Calculated properties

| Crystal | Symmetry | Case | Method | Remark | Result |
|---|---|---|---|---|---|
| Al | Fm-3m | N-N pair (interstitial N), 108-site supercell, 2.84 Å apart, sharing 1 host neighbour, each N beside 4 Al | RPBE on rescaled r²SCAN geometries | not checked against measurements; takes r2SCAN's k-mesh correction, which is too large for this functional; the interaction reaches far, so further shells and periodic images may matter | binding energy Eb (positive values indicate an attractive interaction) 0.313 eV |
| one Cs atom on free-standing graphene with a four-atom hole (one C and its three neighbours) whose 6 rim atoms each carry one H | - | - | rev-vdW-DF2 on r²SCAN+rVV10 geometries | the same calculation in r2SCAN+rVV10 missed its lab check | Eb at the lowest-energy site, relative to the free atom (positive = bound) 2.13 eV; saddle-point energy for passing through, measured from the free-atom limit 0.86 eV; most favorable site energy, adatom on the perfect sheet as reference -0.60 eV; energy relative to an adatom on the pristine sheet at the transition state for passing through 2.39 eV |
| single Ag atom on S-deficient freestanding monolayer 1T-PtS2, with a closest pair of S atoms removed from the top and bottom surfaces | - | - | rev-vdW-DF2 on r²SCAN+rVV10 geometries | the same calculation in r2SCAN+rVV10 missed its lab check; the empty opening is metastable | Eb at the lowest-energy site, relative to the free atom (positive = bound) 2.59 eV; saddle-point energy for passing through, measured from the free-atom limit -0.81 eV; most favorable site energy, adatom on the perfect sheet as reference -1.47 eV; energy relative to an adatom on the pristine sheet at the transition state for passing through 0.31 eV |
| one Ru atom on free-standing monolayer 1H-MoS2 with a 21.8° tilt boundary of pentagons and heptagons, with Mo-Mo bonds | - | - | rev-vdW-DF2 on r²SCAN+rVV10 geometries | the same calculation in r2SCAN+rVV10 missed its lab check | Eb at the lowest-energy site, relative to the free atom (positive = bound) 6.03 eV; saddle-point energy for passing through, measured from the free-atom limit -4.93 eV; most favorable site energy, adatom on the perfect sheet as reference -2.83 eV; energy relative to an adatom on the pristine sheet at the transition state for passing through -1.74 eV |
| isolated palladium atom on a free-standing hexagonal BN monolayer with a quadruple vacancy, formed by removing one B atom and the three atoms bonded to it | - | - | r²SCAN+rVV10 | this method missed its lab check | Eb at the lowest-energy site, relative to the free atom (positive = bound) 4.39 eV; energy at the most stable site relative to bulk Pd 0.05 eV; most favorable site energy, adatom on the perfect sheet as reference -3.09 eV |
| one Ag atom on free-standing pristine monolayer 1T-TiS2 | - | - | r²SCAN+rVV10 | this method missed its lab check | Eb at the lowest-energy site, relative to the free atom (positive = bound) 2.16 eV; saddle-point energy for passing through, measured from the free-atom limit 0.71 eV; energy at the most stable site relative to bulk Ag 1.01 eV; energy relative to bulk Ag at the transition state for passing through 3.87 eV |
| isolated Sc atom on unsupported graphene with a tetravacancy centred on one C site, its three neighbours also missing | - | - | HSE06+rVV10 on r²SCAN+rVV10 geometries | the same calculation in r2SCAN+rVV10 missed its lab check | Eb at the lowest-energy site, relative to the free atom (positive = bound) 5.34 eV; saddle-point energy for passing through, measured from the free-atom limit -4.26 eV; most favorable site energy, adatom on the perfect sheet as reference -4.14 eV; energy relative to an adatom on the pristine sheet at the transition state for passing through -3.06 eV |
| single Hf adatom on a free-standing pristine 1H-MoTe2 monolayer | - | - | RPBE on r²SCAN+rVV10 geometries | the same calculation in r2SCAN+rVV10 missed its lab check | Eb at the lowest-energy site, relative to the free atom (positive = bound) 4.67 eV |